hafnium-doped R3m InGaZnO<sub>4</sub> with a dopant concentration of 3.1×10²¹ cm⁻³ (25% of the gallium sites), non-SOC calculation, crystal with distinct Ga and Zn layers, ordered array of charge-neutral dopants, undoped lattice constants from r2SCAN by TASK on r2SCAN geometries (remark: not checked against measurements; the Fermi level is uncertain) → ε<sub>F</sub> − ε<sub>c</sub> 1.860 eV
3C-SiC (F-43m) with Te on 6.25% of the C sites (3.0×10²¹ cm⁻³), periodic array of neutral dopants, at the undoped r2SCAN lattice, no spin-orbit coupling by TASK on r2SCAN geometries (remark: not checked against measurements) → Fermi level relative to the conduction band minimum in the rigid-band model of the undoped host with the same number of electrons 1.512 eV, g(E<sub>F</sub>) of the undoped host in the rigid-band model at equal electron concentration 7.5e+21 per eV per cm³
InGaZnO4 (R3m) with Sn on 11.1% of the In sites (1.4×10²¹ cm⁻³), crystal with Ga and Zn in separate layers, periodic array of neutral dopants, at the undoped r2SCAN lattice, no spin-orbit coupling by HSE06 on r2SCAN geometries (remark: not checked against measurements) → ε<sub>F</sub> − ε<sub>c</sub> 1.359 eV
tellurium-doped GaAs (F-43m) with a dopant concentration of 6.9×10²⁰ atoms/cm³ (3.12% of the arsenic replaced), regularly spaced neutral dopants, constrained to the pristine r2SCAN cell, no SO coupling by HSE06 on r2SCAN geometries (remark: not checked against measurements; the sampled k-points may miss some valleys) → ε<sub>F</sub> − ε<sub>c</sub> 0.715 eV
β-Ga<sub>2</sub>O<sub>3</sub>:Zr (C2/m, [Zr] = 6.3×10²⁰ cm⁻³, on 1.67% of Ga sites), periodic neutral impurity centers, 6 O in the first coordination shell, pristine r2SCAN lattice vectors, non-SOC calculation by LAK on r2SCAN geometries (remark: not checked against measurements) → ε<sub>F</sub> − ε<sub>c</sub> 0.804 eV
As-doped 3C-SiC (F-43m) with 3.7% of the C sites substituted (1.8×10²¹ cm⁻³), regularly spaced neutral dopants, constrained to the pristine r2SCAN cell, no SO coupling by HSE06 on r2SCAN geometries (remark: not checked against measurements) → ε<sub>F</sub> − ε<sub>c</sub> 0.712 eV
phosphorus-doped SiGe (F-43m) with a dopant concentration of 3.7×10²⁰ atoms/cm³ (1.56% of the germanium replaced), neutral dopants arranged periodically in an ordered alloy, fixed undoped r2SCAN cell, without spin-orbit interaction by HSE06 on r2SCAN geometries (remark: not checked against measurements) → ε<sub>F</sub> − ε<sub>c</sub> 0.147 eV
bulk ZnO (P63mc) in which bromine occupies 6.25% of the oxygen positions (impurity density 2.6×10²¹ cm⁻³), regularly spaced neutral dopants, constrained to the pristine r2SCAN cell, no SO coupling by TASK on r2SCAN geometries (remark: not checked against measurements) → Fermi level relative to the conduction band minimum in the rigid-band model of the undoped host with the same number of electrons 1.711 eV, g(E<sub>F</sub>) of the undoped host in the rigid-band model at equal electron concentration 3.2e+21 per eV per cm³
4H-SiC:Sb (P63mc, 0.781% of Si sites, [Sb] = 3.8×10²⁰ cm⁻³), periodic supercell, dopant charge state q = 0, h site next to 4 C, undoped r2SCAN cell parameters, site point group 3m, SOC not included by r2SCAN meta-GGA (remark: not checked against measurements; another form is close in energy, and other methods may prefer it) → ε<sub>F</sub> − ε<sub>c</sub> 0.210 eV
Sb-doped 3C-SiC (F-43m) with 3.7% of the C sites substituted (1.8×10²¹ cm⁻³), regularly spaced neutral dopants, constrained to the pristine r2SCAN cell, no SO coupling by TASK on r2SCAN geometries (remark: not checked against measurements) → Fermi level relative to the conduction band minimum in the rigid-band model of the undoped host with the same number of electrons 0.761 eV, g(E<sub>F</sub>) of the undoped host in the rigid-band model at equal electron concentration 4e+21 per eV per cm³
SiGe (F-43m) with 6.25% of the Ge atoms replaced by P (1.5×10²¹ cm⁻³), neutral dopants arranged periodically in an ordered alloy, fixed undoped r2SCAN cell, without spin-orbit interaction by TASK on r2SCAN geometries (remark: not checked against measurements; the sampled k-points may miss some valleys) → ε<sub>F</sub> − ε<sub>c</sub> 0.356 eV
In<sub>2</sub>O<sub>3</sub>:H (Ia-3, 4.17% of O sites, [H] = 1.9×10²¹ cm⁻³), regularly spaced neutral dopants, constrained to the pristine r2SCAN cell, no SO coupling by TASK on r2SCAN geometries (remark: not checked against measurements) → Fermi energy measured from the bottom of the conduction band in the dopant-free host with as many added electrons and a uniform neutralizing background 1.611 eV
InGaZnO4 (R3m) with Nb on 25% of the In sites (3.1×10²¹ cm⁻³), crystal with Ga and Zn in separate layers, periodic array of neutral dopants, at the undoped r2SCAN lattice, site symmetry 3m, no spin-orbit coupling by r2SCAN meta-GGA (remark: not checked against measurements; another form is close in energy, and other methods may prefer it; dopant states pin the Fermi level, so the carrier count is an estimate) → Fermi level relative to the conduction band minimum in the rigid-band model of the undoped host with the same number of electrons 1.302 eV, g(E<sub>F</sub>) of the undoped host in the rigid-band model at equal electron concentration 2e+21 per eV per cm³
Ta-substituted R3m InGaZnO<sub>4</sub> (In-site fraction 6.25%, dopant density 7.7×10²⁰ cm⁻³), non-SOC calculation, crystal with distinct Ga and Zn layers, ordered array of charge-neutral dopants, undoped lattice constants from r2SCAN by r2SCAN meta-GGA (remark: not checked against measurements; the Fermi level is uncertain) → ε<sub>F</sub> − ε<sub>c</sub> 1.374 eV
Si3Ge (P-4m2) with As on 4.17% of the Si sites (1.5×10²¹ cm⁻³), ordered alloy, periodic array of neutral dopants, site beside 2 Si and 2 Ge, at the undoped r2SCAN lattice, site symmetry mm2, no spin-orbit coupling by HSE06 on r2SCAN geometries (remark: not checked against measurements; another form is close in energy, and other methods may prefer it; the sampled k-points may miss some valleys) → ε<sub>F</sub> − ε<sub>c</sub> 0.496 eV
P-4m2 Si<sub>3</sub>Ge doped with 1.5×10²¹ cm⁻³ Sb (12.5% of the Ge sites), neutral dopants arranged periodically in an ordered alloy, fixed undoped r2SCAN cell, without spin-orbit interaction by HSE06 on r2SCAN geometries (remark: not checked against measurements) → Fermi level relative to the conduction band minimum in the rigid-band model of the undoped host with the same number of electrons 0.540 eV, g(E<sub>F</sub>) of the undoped host in the rigid-band model at equal electron concentration 6.8e+21 per eV per cm³
ZnO (P63mc) with Ga on 6.25% of the Zn sites (2.6×10²¹ cm⁻³), periodic array of neutral dopants, at the undoped r2SCAN lattice, no spin-orbit coupling by LAK on r2SCAN geometries (remark: not checked against measurements) → Fermi level relative to the conduction band minimum in the rigid-band model of the undoped host with the same number of electrons 1.737 eV, g(E<sub>F</sub>) of the undoped host in the rigid-band model at equal electron concentration 3.3e+21 per eV per cm³
silicon-doped GaAs (F-43m) with a dopant concentration of 3.4×10²⁰ atoms/cm³ (1.56% of the gallium replaced), regularly spaced neutral dopants, constrained to the pristine r2SCAN cell, no SO coupling by LAK on r2SCAN geometries (remark: not checked against measurements) → Fermi level relative to the conduction band minimum in the rigid-band model of the undoped host with the same number of electrons 0.479 eV, g(E<sub>F</sub>) of the undoped host in the rigid-band model at equal electron concentration 2.5e+21 per eV per cm³
InGaZnO4 (R3m) with Al on 11.1% of the Zn sites (1.4×10²¹ cm⁻³), crystal with Ga and Zn in separate layers, periodic array of neutral dopants, at the undoped r2SCAN lattice, no spin-orbit coupling by TASK on r2SCAN geometries (remark: not checked against measurements) → Fermi level relative to the conduction band minimum in the rigid-band model of the undoped host with the same number of electrons 1.249 eV, g(E<sub>F</sub>) of the undoped host in the rigid-band model at equal electron concentration 2.1e+21 per eV per cm³
SnO<sub>2</sub> (tetragonal, P42/mnm) with 6.25% W occupancy of the Sn site (1.7×10²¹ cm⁻³), regularly spaced neutral dopants, constrained to the pristine r2SCAN cell, no SO coupling by LAK on r2SCAN geometries (remark: not checked against measurements; dopant states pin the Fermi level, so the carrier count is an estimate) → Fermi level relative to the conduction band minimum in the rigid-band model of the undoped host with the same number of electrons 0.870 eV, g(E<sub>F</sub>) of the undoped host in the rigid-band model at equal electron concentration 1.2e+21 per eV per cm³
heavily Ge-doped In<sub>2</sub>O<sub>3</sub> (Ia-3) with 3.12% substitution on the In sublattice (9.5×10²⁰ cm⁻³), uncharged dopants in a regular array, each next to 6 oxygen atoms, r2SCAN lattice as before doping, point symmetry -3 at the dopant, SOC ignored by HSE06 on r2SCAN geometries (remark: not checked against measurements; another form is close in energy, and other methods may prefer it) → Fermi level relative to the conduction band minimum in the rigid-band model of the undoped host with the same number of electrons 1.201 eV, g(E<sub>F</sub>) of the undoped host in the rigid-band model at equal electron concentration 1.5e+21 per eV per cm³
germanium-doped P6₃mc GaN with 2.08% substitution on the gallium sublattice (9.2×10²⁰ dopant atoms/cm³), regularly spaced neutral dopants, constrained to the pristine r2SCAN cell, no SO coupling by TASK on r2SCAN geometries (remark: not checked against measurements) → Fermi level relative to the conduction band minimum in the rigid-band model of the undoped host with the same number of electrons 1.155 eV, g(E<sub>F</sub>) of the undoped host in the rigid-band model at equal electron concentration 1.6e+21 per eV per cm³
InP (F-43m) with 6.25% of the In atoms replaced by Sn (1.2×10²¹ cm⁻³), neutral dopants in a periodic supercell, lattice constants fixed at the undoped r2SCAN+rVV10 values, without SOC by HSE06 on r2SCAN geometries (remark: not checked against measurements) → Fermi level relative to the conduction band minimum in the rigid-band model of the undoped host with the same number of electrons 1.088 eV, g(E<sub>F</sub>) of the undoped host in the rigid-band model at equal electron concentration 7.3e+21 per eV per cm³
bulk ZnO (P63mc) in which antimony occupies 6.25% of the zinc positions (impurity density 2.6×10²¹ cm⁻³), periodic array of neutral dopants, at the undoped r2SCAN lattice, site symmetry 1, no spin-orbit coupling by r2SCAN meta-GGA (remark: not checked against measurements; another form is close in energy, and other methods may prefer it) → Fermi energy measured from the bottom of the conduction band in the dopant-free host with as many added electrons and a uniform neutralizing background 1.785 eV
bismuth-doped SiGe (F-43m) with a dopant concentration of 8.7×10²⁰ atoms/cm³ (3.7% of the silicon replaced), neutral dopants arranged periodically in an ordered alloy, fixed undoped r2SCAN cell, without spin-orbit interaction by LAK on r2SCAN geometries (remark: not checked against measurements) → Fermi level relative to the conduction band minimum in the rigid-band model of the undoped host with the same number of electrons 0.252 eV, g(E<sub>F</sub>) of the undoped host in the rigid-band model at equal electron concentration 5.5e+21 per eV per cm³
SnO<sub>2</sub> (tetragonal, P42/mnm) with 6.25% P occupancy of the Sn site (1.7×10²¹ cm⁻³), regularly spaced neutral dopants, constrained to the pristine r2SCAN cell, no SO coupling by LAK on r2SCAN geometries (remark: not checked against measurements) → Fermi level relative to the conduction band minimum in the rigid-band model of the undoped host with the same number of electrons 1.537 eV, g(E<sub>F</sub>) of the undoped host in the rigid-band model at equal electron concentration 2.3e+21 per eV per cm³
GaN (P63mc) with Ge on 2.78% of the Ga sites (1.2×10²¹ cm⁻³), periodic array of neutral dopants, at the undoped r2SCAN lattice, no spin-orbit coupling by HSE06 on r2SCAN geometries (remark: not checked against measurements) → Fermi energy measured from the bottom of the conduction band in the dopant-free host with as many added electrons and a uniform neutralizing background 1.370 eV
silicon (space group Fd-3m) substitutionally doped with arsenic to 9.2×10²⁰ atoms/cm³ (1.85 atomic percent), regularly spaced neutral dopants, constrained to the pristine r2SCAN cell, no SO coupling by HSE06 on r2SCAN geometries (remark: not checked against measurements; the Fermi level is uncertain) → ε<sub>F</sub> − ε<sub>c</sub> 0.269 eV
3C-SiC (F-43m) with As on 3.12% of the Si sites (1.5×10²¹ cm⁻³), periodic array of neutral dopants, at the undoped r2SCAN lattice, no spin-orbit coupling by TASK on r2SCAN geometries (remark: not checked against measurements) → Fermi energy measured from the bottom of the conduction band in the dopant-free host with as many added electrons and a uniform neutralizing background 0.691 eV
SnO<sub>2</sub> (tetragonal, P42/mnm) with 2.08% Cl occupancy of the O site (1.1×10²¹ cm⁻³), ordered neutral dopants, lattice constants fixed at pristine r2SCAN values, dopant site symmetry mm2, SOC neglected by r2SCAN meta-GGA (remark: not checked against measurements; another form is close in energy, and other methods may prefer it) → Fermi energy measured from the bottom of the conduction band in the dopant-free host with as many added electrons and a uniform neutralizing background 1.297 eV
Bi-doped 3C-SiC (F-43m) with 3.12% of the Si sites substituted (1.5×10²¹ cm⁻³), regularly spaced neutral dopants, constrained to the pristine r2SCAN cell, no SO coupling by LAK on r2SCAN geometries (remark: not checked against measurements) → ε<sub>F</sub> − ε<sub>c</sub> 0.608 eV
bulk GaN (P63mc) in which oxygen occupies 2.78% of the nitrogen positions (impurity density 1.2×10²¹ cm⁻³), regularly spaced neutral dopants, constrained to the pristine r2SCAN cell, no SO coupling by HSE06 on r2SCAN geometries (remark: not checked against measurements) → Fermi level relative to the conduction band minimum in the rigid-band model of the undoped host with the same number of electrons 1.329 eV, g(E<sub>F</sub>) of the undoped host in the rigid-band model at equal electron concentration 2e+21 per eV per cm³